Calculated properties

[rVV10] C14H24N2NiO15P4 in C2/c, at 4 GPa (remark: without LO-TO splitting): highest Γ-point phonon frequency = 3264 cm^-1
[rVV10] C2H7N3O2 in P-1, at 3 GPa (remark: without LO-TO splitting): highest Γ-point phonon frequency = 3184 cm^-1
[r2SCAN] LiHg2AlSe4 in #82 (remark: without LO-TO splitting): highest Γ-point phonon frequency = 364 cm^-1
[SevenNet-l3i5 (machine-learned potential)] PdCuAsO in #129 (remark: without LO-TO splitting): highest Γ-point phonon frequency = 398 cm^-1
[PET-OMAD-S (machine-learned potential)] LiCd2ScTe4 in I-42m (remark: without LO-TO splitting): highest Γ-point phonon frequency = 304 cm^-1
[PBEsol] Ti2Mn2Ni2GaAl in #115 (remark: without LO-TO splitting): highest Γ-point phonon frequency = 370 cm^-1
[PET-OMAD-S+D3(BJ) (machine-learned potential)] Rb2AuCuSe2 in #12 (remark: without LO-TO splitting): highest Γ-point phonon frequency = 320 cm^-1
[PBEsol] U3Si in I4/mmm (remark: without LO-TO splitting): highest Γ-point phonon frequency = 305 cm^-1
[PET-OMat-S (machine-learned potential)] PbLaFeSnO6 in #7 (remark: not the ground state; without LO-TO splitting): highest Γ-point phonon frequency = 634 cm^-1
[LDA] BeO in Fm-3m (remark: without LO-TO splitting): highest Γ-point phonon frequency = 137 cm^-1 [measured: BeO (bromellite, P63mc): highest zone-centre phonon = 1097 cm⁻¹ (Raman)]
[PBEsol] ZrScGa4 in #191 (remark: without LO-TO splitting): highest Γ-point phonon frequency = 259 cm^-1
[PET-OMat-S+D3(BJ) (machine-learned potential)] C23H11F5O2S2 in #2 (remark: doubtful: the cell isn't fully relaxed; without LO-TO splitting): highest Γ-point phonon frequency = 3197 cm^-1
[MACE-MPA-0 (machine-learned potential)] Cr3As2O8 in #2 (remark: not the ground state; without LO-TO splitting): highest Γ-point phonon frequency = 841 cm^-1
[PBEsol] PuGe2 in #191 (remark: not the ground state; without LO-TO splitting): highest Γ-point phonon frequency = 232 cm^-1
[PET-OMat-S (machine-learned potential)] TaNb3Pd2Si4 in #8 (remark: without LO-TO splitting): highest Γ-point phonon frequency = 474 cm^-1
[HSE06+D3] CH6BF4N3 in R3m, at 3 GPa (remark: without LO-TO splitting): highest Γ-point phonon frequency = 3688 cm^-1
[PET-OMat-S (machine-learned potential)] Pb3Cu2SSe4 in #160 (remark: without LO-TO splitting): highest Γ-point phonon frequency = 197 cm^-1
[r2SCAN+D3(BJ)] C10H12N2 in #9 (remark: without LO-TO splitting): highest Γ-point phonon frequency = 3190 cm^-1
[PET-OMAD-S (machine-learned potential)] Sc8Au6ZnIn in #12 (remark: without LO-TO splitting): highest Γ-point phonon frequency = 240 cm^-1
[MACE-MPA-0 (machine-learned potential)] IrRu4Ag in #156 (remark: without LO-TO splitting): highest Γ-point phonon frequency = 209 cm^-1
[PET-OMAD-S+D3(BJ) (machine-learned potential)] Ga8TeSe4S3 in #156 (remark: without LO-TO splitting): highest Γ-point phonon frequency = 329 cm^-1
[SevenNet-0 (machine-learned potential)] Hg3ZnSTe3 in R3m (remark: without LO-TO splitting): highest Γ-point phonon frequency = 255 cm^-1
[rVV10] C5H4P2O3Te2 in #2 (remark: without LO-TO splitting): highest Γ-point phonon frequency = 2332 cm^-1
[rVV10] Sr2N in #166, in the unit cell of Ca2N (remark: without LO-TO splitting): highest Γ-point phonon frequency = 421 cm^-1
[PET-OMat-S (machine-learned potential)] RhCo4 in #87 (remark: without LO-TO splitting): highest Γ-point phonon frequency = 226 cm^-1
[rev-vdW-DF2] BaTaP2 in #166 (remark: without LO-TO splitting): highest Γ-point phonon frequency = 341 cm^-1
[PET-OMat-S (machine-learned potential)] AlSb2GaN4 in #82 (remark: without LO-TO splitting): highest Γ-point phonon frequency = 626 cm^-1
[LDA] SbS2H in #160 (remark: without LO-TO splitting): highest Γ-point phonon frequency = 620 cm^-1
[HSE06] Ba4Sn in I4/m (remark: without LO-TO splitting): highest Γ-point phonon frequency = 100 cm^-1
[SevenNet-0 (machine-learned potential)] La10Ag8ZnPt in #139 (remark: without LO-TO splitting): highest Γ-point phonon frequency = 126 cm^-1
[PBEsol] In2Ga2S3Te in Pm (remark: without LO-TO splitting): highest Γ-point phonon frequency = 338 cm^-1
[PBEsol] Y6CuAuAl4 in #139 (remark: without LO-TO splitting): highest Γ-point phonon frequency = 271 cm^-1